ωB97M-V//r2SCAN+rVV10 with a CCSD(T) cluster correction predicts that the reaction Si3H8(g) + H* → SiH3* + Si2H6(g) (exchange with a surface group; the molecule's Si atom gives one of its own H atoms to the leaving group, and takes the surface's) at a surface Si atom on H-covered Si(001)-2×1, with one Ge atom just under the site (A = 2.36 nm² per surface cell) (remark: not checked against measurements; a higher saddle may lie on the way; a lower path may exist) has an Ea from the adsorbed state of 2.06 eV, a transition-state energy relative to the separated reactants of 1.46 eV, a ΔE‡_rev (adsorbed products) of 2.14 eV and an Ea,overall incl. desorption (largest energy increase from any state to a later one) of 2.06 eV.

PBE0-D3(BJ) gives the gas-phase reaction B(OEt)3 → BH(OEt)2 + MeCHO an absolute value of the TS imaginary frequency of 642 cm^-1, a r‡(C···H), breaking of 1.664 Å, a r‡(B···O), breaking of 1.822 Å and a forming B-H bond length in the transition state of 1.281 Å.